Computed values

reaction AlH(acac)* → AlH* + acac* on Al-terminated RuAl(100), acac: acetylacetonate by RPBE//rev-vdW-DF2 (remark: this method puts whole depositions too far uphill) => surface reaction energy ΔE, each adsorbate in its own cell 0.99 eV
the reaction Ru(EtCp)(dmpd)* → Ru(dmpd)* + (EtCp)* on Ru(0001) precovered with 5.0 H per nm², 1.59 nm² cell, dmpd: 2,4-dimethylpentadienyl by optB88-vdW//rev-vdW-DF2 (remark: the same calculation in rev-vdW-DF2 missed its lab check on clean surfaces' barriers; the search may have missed a lower arrangement of the layer; DFT didn't follow the whole path; the saddle is mainly another motion than the bond's breaking) => activation energy from the adsorbed reactant 1.14 eV
the gas-phase dissociation PtO(OH) → PtO + OH by r²SCAN-D4//ωB97X-D3(BJ) (remark: not checked against measurements) => bond dissociation energy (BDE) at 0 K 3.53 eV
hydrogen-passivated Si(100)-2×1 surface with a single H on every dimer atom, C atom (in C5H3F6O2; bonded to 3 F and C; one of 2 alike) of reacted hexafluoroacetylacetone (enol) (turned into C5H3F6O2 (with H from the slab, on Si)), θ = 0.85 nm⁻² by HSE06 ΔSCF on r²SCAN+rVV10 geometries (remark: its lab check passed, but had no case like this; other products may be lower) => C 1s binding energy (referenced to the vacuum level of the adsorbate-free surface, calibrated to one measured line) 297.25 eV
bare TiN(100), reaction aniline → NHPh* + H* (by N-H scission, with the H going to the surface's N), 1.16 nm² cell by r²SCAN+rVV10 (remark: not checked against measurements) => reaction energy from the separated reactants to the adsorbed products -0.71 eV
one added water molecule (whole or as two hydroxyls) in amorphous In-Zn oxide (In:Zn = 1:2), at a site beside a void where it rests at charge 0 as two hydroxyls, with O bonded to Zn at 1.96 Å, Zn at 1.99 Å, In at 2.21 Å, and O bonded to Zn at 1.95 Å, Zn at 2.11 Å, Fermi level at the conduction band minimum, against water vapour by r²SCAN (remark: a learned potential made the glass; not checked against measurements, and a related check on crystals missed; without dispersion; one site in one model) => defect formation energy, q = 0 -0.96 eV
Ge on Ga's site in free-standing monolayer GaSe by rev-vdW-DF2 (remark: not checked against measurements) => formation energy when neutral (from diamond-structure Ge and solid Ga) 1.62 eV
gaseous GaCl(OH2), name: aquachlorogallium by ωB97M-V//ωB97X-D3(BJ) => weight of Ga-centered 4s orbitals in the vertical-ionization hole orbital 46 %, weight of Cl-centered 3p orbitals in the vertical-ionization hole orbital 36 %, weight of Ga-centered 4p orbitals in the vertical-ionization hole orbital 12 %, rms radius of the hole orbital for vertical ionization 1.9 Å
clean Si(001)-(2×1), reaction Si2H6(g) → Si2H5* + H* (dissociative adsorption; Si2H5 goes to the Ge atom and H to the Si atom) at neighbouring atoms of two dimers in one row (bare Si and bare Ge), 2.36 nm² slab cell by RPBE//r²SCAN+rVV10 (remark: not checked against measurements; a state with two lone dangling bonds may have a lower, spin-polarized form) => reaction energy relative to the separated reactants -0.92 eV
bare bixbyite In2O3(111), surface O atom (bonded to In, and to Mo of the adsorbate; 1.0 Å above the adsorbate-free surface's top heavy atom) beside reacted MoO2Cl2 (split into ClMoO2 (on In and O) and Cl (on In)), coverage 0.56 per nm² by PBEsol ΔSCF on r²SCAN+rVV10 geometries (remark: its lab check passed, but had no case like this; other products may be lower) => O 1s binding energy (referenced to the vacuum level of the adsorbate-free surface, calibrated to one measured line) 536.52 eV, O 1s chemical shift referenced to the substrate's own O 1s line 1.42 eV
gaseous AsCl2(NHtBu), name: (tert-butylamino)dichloroarsine by B2GP-PLYP-D3(BJ)//ωB97X-D3(BJ) (remark: not checked against measurements; the ion is at best metastable) => adiabatic IP 8.64 eV
S solute at the CSL-matched Mo(110)‖Ru(0001) interface, one solute atom per 1.05 nm², with Ru strained 3% and 0.9% to fit a 15:16 surface-cell match at 24.7° rotation by GGA-PBEsol (remark: the same calculation in r2SCAN missed its lab check; an idealized interface, with no sites tried inside the Ru) => Rice-Wang change in cleavage work per impurity atom (negative when embrittling), impurity left on the Mo side of the cleaved interface -2.82 eV
IGZO (P2/m, No. 10), platinum-on-gallium substitution, cation-ordered structure, lowest-energy configuration for each charge state by DD-r²SCAN (remark: not checked against measurements) => lowest eigenvalue of the elastic dipole tensor in charge state +1, with the Fermi level at the VBM (positive for lattice expansion) 2.1 eV, middle of the three eigenvalues of the elastic dipole P, charge state q = +1, Fermi level pinned at the VBM, P > 0 for expansion 9.6 eV, maximum principal elastic dipole, charge +1, E$_{F}$ − E$_{VBM}$ = 0 (positive for expansion) 12.2 eV
loss of a C atom from CNH$_{2}$* to the Mo(111) surface, leaving NH$_{2}$* + C* by rev-vdW-DF2 (remark: not checked against measurements) => surface reaction energy ΔE, each adsorbate in its own cell -0.58 eV
monoclinic Hf$_{0.5}$Zr$_{0.5}$O$_{2}$ (P21/c), epitaxially strained to the (001) plane of the polar phase at +1% biaxial strain, in its own lowest-energy orientation, single Hf$_{16}$Zr$_{16}$O$_{64}$ SQS by r²SCAN+rVV10 => ECN(Hf) 6.8, mean bond length at Hf sites 2.136 Å, ECN(Zr) 6.8, mean bond length at Zr sites 2.148 Å, ECN(O) 3.5, mean bond length at O sites 2.142 Å
CrCp2 adsorbed on α-cristobalite SiO2(101) with 4.9 single silanols per nm², coverage 0.61 × 10¹⁴ cm⁻², molecular state by r²SCAN+rVV10 => shortest adsorbate-surface Cr(ads)···H(surf) contact (non-bonded) 2.71 Å, largest change in Cr-C bond length on adsorption -0.055 Å, largest Δr(C–C) upon adsorption 0.015 Å
Ge (Fd-3m) substitutionally doped with 1.4×10²¹ cm⁻³ Tl (3.12 at.%), non-SOC calculation, ordered array of neutral impurities, host at its undoped r2SCAN lattice constants, conduction band edge defined at L by TASK on r²SCAN geometries (remark: not checked against measurements) => Fermi velocity relative to that of the undoped band, corrected for supercell zone folding 1, spectral weight of the band crossing E$_{F}$ after unfolding 73 %, contribution of thallium orbitals to the band on the Fermi surface (FS) 8.7 %, projection of the pristine host band onto the atom the dopant replaces, at the Fermi surface 3.1 %
gaseous CoF4⁺, septet, cation of: cobalt tetrafluoride by r²SCAN-D4//ωB97X-D3(BJ) (remark: a ground state's spin is unsure) => electronic energy of the singlet relative to the septet -0.43 eV
non-crystalline Ga-Zn oxide of metal composition Ga:Zn = 1:1, Ga atom (neighbours O at 1.81, 1.86, 1.89, 2.06 and 2.13 Å; nearest metal Ga at 2.78 Å; 2.4 Å from the defect) at interstitial H (charge +1; as a hydroxyl; nearest metals Ga at 2.4 Å, Ga at 2.4 Å, Ga at 2.9 Å, Ga at 3.1 Å and Ga at 3.7 Å) by LAK on r²SCAN geometries (remark: such values missed their lab check; a learned potential made the glass) => nuclear quadrupole coupling constant C_Q of ⁷¹Ga 21.3 MHz, electric field gradient asymmetry parameter 0.23
the 180° domain wall on (010) in polar orthorhombic (Pca21) ZrO2, with the tetragonal pattern reversed and the polar layers in register, which is locally Pbca, strained across the polar axis by 0% along a and +1.5% along b by GGA-PBEsol (remark: not checked against measurements) => σ$_{DW}$ -3 mJ/m², DW motion barrier for a uniform one-step displacement of the whole wall, O confined to its cation tetrahedron 445.9 mJ/m², polarization step across the wall, oxygen staying in its cation tetrahedron 103.7 μC/cm2
a-HfO$_{2}$ slab with 6.7 surface OH per nm², reaction O-[C3H9Si]* + Hf(MeCp)2Me2 → O-Hf(MeCp)2Me* + [C3H9Si]Me (Hf(MeCp)2Me2 = dimethylbis(methylcyclopentadienyl)hafnium) at a full inhibitor layer of (dimethylamino)trimethylsilane (bound by SiMe3(NMe2) + H* → SiC3H9* + C2H7N; 2.5 per nm²), less one molecule per cell,, lateral cell area: 1.19 nm² by HSE06-D3(BJ)//r²SCAN+rVV10 (remark: not checked against measurements; a higher saddle may lie on the way; an unconfirmed saddle; one patch of a glass that a learned potential made) => apparent barrier (transition state vs. separated reactants) 2.23 eV, E$_{a}$ from the adsorbed state 3.52 eV
ion-pair production in the gas phase (e + WF$_{4}$Cl$_{2}$ → WF$_{4}$Cl⁺ + Cl⁻ + e) by PBE0-D3(BJ)//ωB97X-D3(BJ) (remark: not checked against measurements) => thermodynamic energy threshold E$_{thr}$ at 0 K 8.25 eV
monoclinic (P21/c) ZrO2 with uncompensated vacancies on 3.12% of the O sites, clamped to the polar phase's (001) plane at -2% biaxial strain, in its own lowest orientation, Zr32O62 cell by r²SCAN+rVV10 (remark: not checked against measurements) => ε$_{r}$^S (static, mean) 19.3, zero-frequency out-of-plane permittivity, strain-clamped, with the long axis along the film normal and an in-plane twofold axis 16.2, mean electronic dielectric constant 5.51, smallest principal component of the clamped static dielectric tensor 16.0, intermediate principal component of the static permittivity tensor (clamped) 20.3, ε$_{max}$^S (static, largest principal value) 21.4
gaseous SnCl3(NMe2), name: trichloro(dimethylamido)tin by ωB97M-V//ωB97X-D3(BJ) => weight of N-centered 2p orbitals in the vertical-ionization hole orbital 70 %, weight of H-centered 1s orbitals in the vertical-ionization hole orbital 17 %, weight of Cl-centered 3p orbitals in the vertical-ionization hole orbital 4 %, rms radius of the hole orbital for vertical ionization 1.6 Å